Calculated properties

Formula	Case	Method	Remark	Result
amorphous GeSe2 network	one H2 molecule, at one cell's lowest site, centred 3.4 Å from the nearest atom of the undisturbed glass, closest contact H to Se 3.24 Å, at rest	r2SCAN+rVV10	a learned potential made the glass	net Bader charge on the molecule -0.02 e; molecular bond distance d_mol 0.747 angstrom; greatest distance moved by any atom of the glass 0.04 angstrom; strain energy E_strain of the host glass 0.00 eV
amorphous GeO2 network	one N2 molecule, at one cell's lowest site, centred 2.77 Å from the nearest atom of the undisturbed glass, closest contact N to O 2.85 Å, at rest	r2SCAN+rVV10	a learned potential made the glass	net Bader charge on the molecule 0.00 e; molecular bond distance d_mol 1.112 angstrom; greatest distance moved by any atom of the glass 0.41 angstrom; strain energy E_strain of the host glass 0.04 eV
silicon-rich a-SiN:H ([H] = 13 at.%, cell composition Si52N56H16)	one NH3 molecule, at one cell's lowest site, centred 2.41 Å from the nearest atom of the undisturbed glass, closest contact H to H 2.11 Å, at rest	r2SCAN+rVV10	the glass is a bond-switching model; for the intact gas, which may also react with the glass	net Bader charge on the molecule 0.02 e; bond length (maximum over the molecule's bonds) 1.022 angstrom; greatest distance moved by any atom of the glass 0.15 angstrom; strain energy E_strain of the host glass 0.07 eV
hydrogenated amorphous silicon, with 10% H (modelled as H12Si108)	one H2 molecule, at one cell's bottleneck, in a ring of 13 Si atoms, centred 1.4 Å from the nearest atom of the undisturbed glass, closest contact H to H 1.62 Å, at the transition state	r2SCAN+rVV10	a learned potential made the glass; for the intact gas, which may also react with the glass	net Bader charge on the molecule -0.05 e; molecular bond distance d_mol 0.744 angstrom; greatest distance moved by any atom of the glass 0.61 angstrom; strain energy E_strain of the host glass 0.35 eV
borosilicate glass with a 4:15 molar ratio of boron to silicon (model composition Si30B8O72)	one N2 molecule, at one cell's bottleneck, in a ring of 9 Si, 1 B and 10 O atoms, centred 1.98 Å from the nearest atom of the undisturbed glass, closest contact N to B 2.50 Å, at the transition state	r2SCAN+rVV10	the glass is a bond-switching model	net Bader charge on the molecule -0.02 e; molecular bond distance d_mol 1.112 angstrom; greatest distance moved by any atom of the glass 0.70 angstrom; strain energy E_strain of the host glass 0.44 eV
amorphous Y2Si2O7 network	one N2 molecule, at one cell's lowest site, centred 2.6 Å from the nearest atom of the undisturbed glass, closest contact N to O 2.52 Å, at rest	r2SCAN+rVV10	a learned potential made the glass	net Bader charge on the molecule -0.07 e; molecular bond distance d_mol 1.114 angstrom; greatest distance moved by any atom of the glass 0.19 angstrom; strain energy E_strain of the host glass 0.13 eV
amorphous As2Se3 network	one CO molecule, at one cell's bottleneck, centred 1.31 Å from the nearest atom of the undisturbed glass, closest contact O to As 2.96 Å, at the transition state	r2SCAN+rVV10	a learned potential made the glass; a lower path may be missing	net Bader charge on the molecule -0.13 e; molecular bond distance d_mol 1.148 angstrom; greatest distance moved by any atom of the glass 2.04 angstrom; strain energy E_strain of the host glass 0.75 eV
amorphous In2O3 network	one H2O molecule, at one cell's lowest site, centred 2.22 Å from the nearest atom of the undisturbed glass, closest contact H to O 1.37 Å, at rest	r2SCAN+rVV10	a learned potential made the glass; for the intact gas, which may also react with the glass	net Bader charge on the molecule -0.08 e; bond length (maximum over the molecule's bonds) 1.075 angstrom; greatest distance moved by any atom of the glass 0.22 angstrom; strain energy E_strain of the host glass 0.46 eV
amorphous TiSi2O6 network	one NO molecule, at one cell's bottleneck, in a ring of 2 Ti, 4 Si and 6 O atoms, centred 1.88 Å from the nearest atom of the undisturbed glass, closest contact N to O 2.46 Å, at the transition state	r2SCAN+rVV10	a learned potential made the glass; the search can miss sites where the gas takes an electron or reacts	net Bader charge on the molecule -0.07 e; spin population on the molecule normalised to that of the free molecule 0.96; molecular bond distance d_mol 1.171 angstrom; greatest distance moved by any atom of the glass 0.71 angstrom; strain energy E_strain of the host glass 0.36 eV
amorphous Hf2Si2O5N2 network	one N2 molecule, at one cell's bottleneck, centred 1.81 Å from the nearest atom of the undisturbed glass, closest contact N to Hf 2.11 Å, at the transition state	r2SCAN+rVV10	a learned potential made the glass; bonds of the glass change; for the intact gas, which may also react with the glass	net Bader charge on the molecule -0.27 e; molecular bond distance d_mol 1.116 angstrom; greatest distance moved by any atom of the glass 1.40 angstrom; strain energy E_strain of the host glass 2.51 eV; strain energy still stored in the matrix after removal of the gas species 0.31 eV
amorphous Ta3N5 network	one H2 molecule, at one cell's lowest site, centred 2.31 Å from the nearest atom of the undisturbed glass, closest contact H to N 2.12 Å, at rest	r2SCAN+rVV10	a learned potential made the glass; for the intact gas, which may also react with the glass	net Bader charge on the molecule -0.02 e; molecular bond distance d_mol 0.759 angstrom; greatest distance moved by any atom of the glass 0.13 angstrom; strain energy E_strain of the host glass 0.11 eV